Simulation summary

At the r2SCAN+rVV10 level, a surface Hf atom (bonded to 5 O, and to F of the adsorbate; 0.9 Å below the adsorbate-free surface's top heavy atom; one of 2 alike) beside reacted F2 (split into 2 × F (on Hf)) on bare monoclinic HfO2(001) (coverage 0.95 per nm²) (remark: the surface is metastable, as it has a lower form; other products may be lower) shows a shortest bond length Hf-O of 1.96 Å, a longest bond length Hf-O of 2.26 Å and a bond length Hf-F (to the adsorbate) of 2.17 Å.